| Formula | Symmetry | System | Method | Remark | E_form [eV] |
|---|---|---|---|---|---|
| In3Ag4Au5 | No. 8 | neutral In vacancy defect (next to 3 Ag, 3 Au and 6 In), 36-atom cell, from the pure elements | BLYP | doubtful: it includes the strain energy of another functional's geometry | -0.59 |
| BiCuBa | No. 187 | neutral Bi vacancy defect, 24-atom cell, from the pure elements | mBEEF | doubtful: it includes the strain energy of another functional's geometry | 3.17 |
| CuYF6 | No. 148 | neutral F vacancy defect, 32-atom cell, from the pure elements | SevenNet-l3i5 (machine-learned potential) | - | 1.63 |
| MnZnCr4S8 | F-43m | neutral Zn-on-Cr antisite, 28-atom cell, from the pure elements | DFT (r2SCAN) | - | 2.07 |
| SnY8Sb3Te4 | No. 166 | neutral Y vacancy defect (next to 3 Sb and 3 Te), 32-atom cell, from the pure elements | DFT-PBEsol | - | 2.29 |
| SnGe5Si8 | No. 8 | neutral Si vacancy defect (site 7 of 8), 28-atom cell, from the pure elements | PET-OMat-S (machine-learned potential) | - | 2.49 |
| Sc3Pt2Sn3 | P31m | neutral Sc-on-Sn antisite, 24-atom cell, from the pure elements | DFT-PBEsol | - | 0.02 |
| ordered La4As2.5P0.5 | No. 82 | neutral As vacancy defect (site 2 of 2), 28-atom cell, from the pure elements | LAK | doubtful: it includes the strain energy of another functional's geometry | 3.85 |